Simulation summary

Compound & System & Theory & Computed smallest direct gap [eV] \\
\hline
KLi$_{2}$Sb & (010)-oriented slab, ca. 14 Å thick, in the ordered crystal's own setting, outermost Li sites occupied by In & r2SCAN & 1.317 \\